Computed values

| formula | system | method | remark | ¹⁷O QCC (C_Q) [MHz] | ηQ |
|---|---|---|---|---|---|
| a-InGaZnO₄ at a low density of 5.53 g/cm³ | O atom (bonded to 2 In and 1 Zn; 3.94 Å from the defect) at interstitial H (charge +1; as a hydroxyl; nearest metals Zn at 2.5 Å, Ga at 2.7 Å, In at 2.8 Å, Zn at 2.9 Å and Zn at 3.0 Å) | DFT (r2SCAN) | such values missed their lab check; a learned potential made the glass | 5.02 | 0.40 |